rev-vdW-DF2 run on NbO2 (P-3m1) finished: DOS within ~0.2 eV of EF = 0.968 states/eV per atom, average vF = 2.307 10⁵ m/s
PET-MAD-S 1.6 (machine-learned potential) run on RuPtCu2Al8 (C222) finished: volume per atom = 15.2 Å³/atom